Calculated properties

When an O atom (bonded to 2 Ga at 1.80 to 1.91 Å and 1 Zn at 1.95 Å; 2.7 Å from the defect's centre; 5.6 Å into the amorphous InGa3Zn2O8 from the interface) at an O vacancy with added N (charge 0; spin moment 1 μB; 6.4 Å into the amorphous InGa3Zn2O8 from the interface) in a stack of bilayer of a-HfO2 on top of a-InGa3Zn2O8 is calculated with HSE06 hybrid DFT (remark: one small model of the interface), the q_IAO(O) in the ground state is -0.90 e. When an O atom (bonded to 2 Si at 1.64 Å with an angle of 164°; 2.4 Å into the amorphous SiO2 from the Si/SiO2 interface at the channel's upper face) in a stack of ZrO2/SiO2 on Si(001) is calculated with HSE06 hybrid DFT (remark: one small model of the interface), the q_IAO(O) in the ground state is -0.91 e. When an O atom (bonded to 1 Si at 1.71 Å and 2 Hf at 2.11 to 2.14 Å; 2.1 Å from the defect's centre; at the interface) at an O vacancy (charge -2; 0.2 Å into the monoclinic HfO2 from the interface) in a stack of monoclinic HfO2(001) on amorphous SiO2 is calculated with HSE06 hybrid DFT (remark: one small model of the interface), the q_IAO(O) in the ground state is -0.82 e. We ran HSE06 hybrid DFT on an O atom (bonded to 2 Si at 1.61 to 1.68 Å with an angle of 150°; 2.5 Å from the defect's centre; 0.1 Å into the Si0.75Ge0.25 from the interface) at interstitial H (charge +1; 1.0 Å into the Si0.75Ge0.25 from the interface) in a stack of SiO2 on Si0.75Ge0.25(001) strained to Si (remark: one small model of the interface; the alloy is an ordered stand-in) and found that its q_IAO(O) in the ground state is -0.87 e. When an O atom (bonded to 2 Si at 1.61 to 1.62 Å with an angle of 141°; 1.7 Å into the amorphous SiO2 from the Si/SiO2 interface at the channel's lower face) in a stack of film of HfO2 on nitrided-SiO2/Si(001) is calculated with HSE06 hybrid DFT (remark: one small model of the interface), the q_IAO(O) in the ground state is -0.93 e. We ran HSE06 hybrid DFT on an O atom (bonded to 1 Ga at 1.88 Å, 2 Zn at 1.95 to 2.05 Å and 1 In at 2.31 Å; 5.3 Å from the defect's centre; 6.9 Å into the amorphous In3GaZn2O8 from the interface) at an O vacancy with added 2 F (charge 0; 6.6 Å into the amorphous In3GaZn2O8 from the interface) in a stack of amorphous Al2O3 on amorphous In3GaZn2O8 (remark: one small model of the interface; includes a wider rearrangement of the stack) and found that its q_IAO(O) in the ground state is -1.02 e. We ran HSE06 on HSE06+D3(BJ) geometries on an O atom (bonded to 1 S at 1.53 Å and 1 Al at 1.87 Å with an angle of 149°; 0.0 Å from the defect's centre; 0.2 Å into the amorphous Al2O3 from the interface) at an O dangling bond (backed by one Al) (charge +1; 0.2 Å into the amorphous Al2O3 from the interface) in a stack of amorphous Al2O3 on monolayer MoS2 (remark: one small model of the interface; atoms move off their sites) and found that its q_IAO(O) in the ground state is -0.80 e. When an O atom (bonded to 1 Ga at 1.97 Å and 2 Hf at 2.05 to 2.08 Å; 0.6 Å into the amorphous HfO2 from the interface) in a stack of HfO2 film on the GaAs(110) substrate is calculated with HSE06 hybrid DFT (remark: one small model of the interface), the q_IAO(O) in the ground state is -0.75 e. When an O atom (bonded to 1 Al at 1.84 Å and 2 Ga at 1.84 to 1.94 Å; 0.5 Å into the amorphous Al2O3 from the interface) in a stack of bilayer of a-Al2O3 on top of a-InGa3Zn2O8 is calculated with HSE06 hybrid DFT (remark: one small model of the interface), the q_IAO(O) in the ground state is -0.80 e. We ran HSE06 hybrid DFT on an O atom (bonded to 1 H at 0.96 Å and 3 Hf at 2.13 to 2.64 Å; bonded to the added H; 2.9 Å into the amorphous HfO2 from the interface) at interstitial H (charge +1; 2.2 Å into the amorphous HfO2 from the interface) in a stack of HfO2/Si(001) (remark: one small model of the interface) and found that its q_IAO(O) in the ground state is -0.78 e. We ran HSE06 hybrid DFT on an O atom (bonded to 1 Si at 1.61 Å and 1 In at 2.00 Å with an angle of 132°; 1.8 Å from the defect's centre; 0.9 Å into the amorphous SiO2 from the interface) at an O vacancy with added 2 H (charge +2; 1.0 Å into the amorphous SiO2 from the interface) in a stack of amorphous SiO2 on amorphous InGaZnO4 (remark: one small model of the interface; includes a wider rearrangement of the stack) and found that its q_IAO(O) in the ground state is -0.89 e. We ran HSE06 hybrid DFT on an O atom (bonded to 1 Si at 1.57 Å and 1 La at 2.34 Å with an angle of 120°; 1.3 Å into the amorphous SiO2 from the interface) in a stack of amorphous La2O3 on amorphous SiO2 (remark: one small model of the interface) and found that its q_IAO(O) in the ground state is -0.90 e. When an O atom (bonded to 2 Zn at 1.90 to 2.15 Å, 1 Ga at 2.04 Å and 1 In at 2.07 Å; 6.4 Å into the amorphous In3GaZn2O8 from the interface) in a stack of amorphous HfO2 on amorphous In3GaZn2O8 is calculated with HSE06 hybrid DFT (remark: one small model of the interface), the q_IAO(O) in the ground state is -1.04 e. When an O atom (bonded to 2 Al at 1.73 to 1.77 Å and 1 In at 2.35 Å; 1.3 Å into the amorphous Al2O3 from the interface) in a stack of Al2O3/In-terminated InAs(001) is calculated with HSE06 hybrid DFT (remark: one small model of the interface), the q_IAO(O) in the ground state is -0.90 e. When an O atom (bonded to 1 C at 1.40 Å, 1 Ga at 2.02 Å and 1 Al at 2.03 Å; bonded to the added C; 0.2 Å into the amorphous InGaZnO4 from the interface) at C on O's site with added H (charge +4; spin moment 1 μB; 0.4 Å into the amorphous InGaZnO4 from the interface) in a stack of bilayer of a-Al2O3 on top of a-InGaZnO4 is calculated with HSE06 hybrid DFT (remark: one small model of the interface; includes a wider rearrangement of the stack; atoms move off their sites; a lower structure may be missing), the q_IAO(O) in the ground state is -0.56 e. When an O atom (bonded to 3 Al at 1.79 to 1.87 Å; 2.1 Å from the defect's centre; 2.0 Å into the amorphous Al2O3 from the interface) at an O vacancy with added 2 H (charge +2; 1.2 Å into the amorphous Al2O3 from the interface) in a stack of bilayer of a-Al2O3 on top of a-InGaZn4O7 is calculated with HSE06 hybrid DFT (remark: one small model of the interface; includes a wider rearrangement of the stack), the q_IAO(O) in the ground state is -0.91 e. We ran HSE06 hybrid DFT on an O atom (bonded to 2 Ge at 1.74 to 1.75 Å with an angle of 129°; 4.6 Å into the amorphous GeO2 from the interface) in a stack of GeO2 on Ge(111) (remark: one small model of the interface) and found that its q_IAO(O) in the ground state is -0.84 e. We ran HSE06 hybrid DFT on an O atom (bonded to 1 H at 1.05 Å and 2 Si at 1.72 Å; bonded to the added H; 4.2 Å into the amorphous SiO2 from the interface) at interstitial H (charge +1; 4.8 Å into the amorphous SiO2 from the interface) in a stack of (001)Si/SiO2 structure (model no. 3) (remark: one small model of the interface) and found that its q_IAO(O) in the ground state is -0.79 e. We ran HSE06 hybrid DFT on an O atom (bonded to 1 Si at 1.58 Å and 1 Ga at 1.81 Å with an angle of 133°; 2.9 Å from the defect's centre; 3.2 Å into the amorphous SiO2 from the interface at the N face (000-1) of GaN) at interstitial H (charge -1; 4.0 Å into the amorphous SiO2 from the interface at the N face (000-1) of GaN) in a stack of SiO2/GaN stack with interfaces on the polar GaN faces (remark: one small model of the interface; atoms move off their sites) and found that its q_IAO(O) in the ground state is -0.90 e. We ran HSE06 hybrid DFT on an O atom (bonded to 1 Si at 1.61 Å and 2 Hf at 2.11 to 2.26 Å; 0.4 Å into the amorphous SiO2 from the SiO2/HfO2 interface nearest the channel's lower face) in a stack of HfO2/SiO2 on (001) Si0.75Ge0.25 coherently strained to silicon (remark: one small model of the interface; the alloy is an ordered stand-in) and found that its q_IAO(O) in the ground state is -0.85 e. When an O atom (bonded to 1 H at 0.97 Å and 2 In at 2.11 to 2.14 Å; bonded to the added H; 5.0 Å into the amorphous InGaZnO4 from the interface) at interstitial H (charge +1; 5.8 Å into the amorphous InGaZnO4 from the interface) in a stack of bilayer of a-HfO2 on top of a-InGaZnO4 is calculated with HSE06 hybrid DFT (remark: one small model of the interface; includes a wider rearrangement of the stack), the q_IAO(O) in the ground state is -0.77 e. We ran HSE06 hybrid DFT on an O atom (bonded to 2 Si at 1.61 Å with an angle of 160°; 3.1 Å from the defect's centre; 4.1 Å into the amorphous SiO2 from the interface at the Si face (0001) of 4H-SiC) at a C dangling bond (backed by three Si, a C adatom over a second-layer C) with added F (charge 0; 1.1 Å into the amorphous SiO2 from the interface at the Si face (0001) of 4H-SiC) in a stack of SiO2 on 4H-SiC(0001) and (000-1) (remark: one small model of the interface) and found that its q_IAO(O) in the ground state is -0.92 e. We ran HSE06 hybrid DFT on an O atom (bonded to 3 Al at 1.78 to 1.91 Å; 5.5 Å into the amorphous Al2O3 from the interface) in a stack of bilayer of a-HfO2 on top of a-Al2O3 (remark: one small model of the interface) and found that its q_IAO(O) in the ground state is -0.88 e. When an O atom (bonded to 3 Hf at 2.04 to 2.21 Å; 5.4 Å into the amorphous HfO2 from the interface) in a stack of bilayer of a-La2O3 on top of a-HfO2 is calculated with HSE06 hybrid DFT (remark: one small model of the interface), the q_IAO(O) in the ground state is -0.77 e.